Computed values

rev-vdW-DF2 run on HCHO(a) → CH2(a) + O(a) on the Mo(110) facet (remark: this method missed its lab check) finished: Ea from the adsorbed reactant = 0.41 eV, transition-state energy relative to the gas-phase reactant = -1.98 eV
CCSD(T)//ωB97X-D3(BJ) run on gaseous W(PH3), name: (phosphine)tungsten (remark: not checked against measurements; includes a large, rough spin-orbit shift; a ground state's spin is unsure; the neutral has a lower form) finished: first vertical ionization energy = 6.21 eV, IP_ad = 6.19 eV
detailed balance with unit sticking on rev-vdW-DF2 run on Al(Me-amd)(CH3)2 adsorbed on Al/Rh-terminated RhAl(110), Me-amd: N,N'-dimethylacetamidinate (remark: this method missed its lab check on binding energies) finished: log10(kd/s⁻¹) for desorption at 200 °C = 4.2, log10(kd/s⁻¹) for desorption at 300 °C = 7.1, log10(kd/s⁻¹) for desorption at 400 °C = 9.2
binary-encounter-Bethe (BEB) theory on Hartree-Fock orbitals with an ωB97M-V threshold run on gaseous CuCp(CO), name: carbonyl(cyclopentadienyl)copper (remark: not checked against measurements; Hartree-Fock's electronic state may differ from DFT's) finished: total EI cross section (10 eV) = 0.775 Å², total EI cross section (12 eV) = 1.52 Å², total EI cross section (15 eV) = 2.65 Å², total EI cross section (20 eV) = 5.14 Å², total EI cross section (30 eV) = 9.53 Å², total EI cross section (50 eV) = 13.8 Å²